Computed values

[SCAN] Cd2MgHg2ZnS6 (space group Cm): theoretical bandgap = 1.14 eV
[HISS] orthorhombic NbTaSb₂O₁₀ (space group Amm2): theoretical bandgap = 6.09 eV
[r2SCAN+D4] monoclinic BiAlO₃ (space group C2/m), +2% biaxial strain in the (001) plane, other dimensions held: theoretical bandgap = 3.11 eV
[WC] monoclinic NiZn₅O₆ (space group C2/m): theoretical bandgap = 0.51 eV
[DD-PBE0] tetragonal Ga₅AgS₄Se₄ (space group P4̄2m): theoretical bandgap = 1.57 eV
[SOGGA] monoclinic ZnMg₃SeTe₃ (space group Cm): theoretical bandgap = 1.55 eV
[DFT-HSE06] orthorhombic Ti₂CaO₅ (space group Pmmn): theoretical bandgap = 4.81 eV
[optB86b-vdW+U] triclinic ZnCdMgS₃ (space group P1): theoretical bandgap = 2.26 eV